indium(I) iodide (InI) (space group Cmcm) by r2SCAN+rVV10 and r2SCAN → average ħω_LO 13 meV
CsLiN2H4S2O6 (space group P-1) by r2SCAN meta-GGA → avg. on-site spring constant k of Cs 29 N/m, avg. on-site spring constant k of Li 71 N/m, avg. on-site spring constant k of N 708 N/m, avg. on-site spring constant k of H 261 N/m, avg. on-site spring constant k of S 1244 N/m, avg. on-site spring constant k of O 377 N/m
rock-salt ScSb (space group Fm-3m) by r2SCAN meta-GGA → unscreened plasma energy ħω_pl 2.6 eV, RMS Fermi speed 0.69 ×10⁶ m/s, total density of states at EF (spin up + spin down) 0.14 per eV per atom, electron–phonon coupling constant λ 0.10, λtr 0.10, phonon energy at which the cumulative transport electron-phonon coupling reaches half its total 25 meV
Ba4MnSn3O12 (space group Im-3m), at 300 K by r2SCAN+U → cubic-to-harmonic force ratio in percent at classical thermal displacements 16, four-phonon scattering as a percentage of all scattering of heat-carrying phonons 8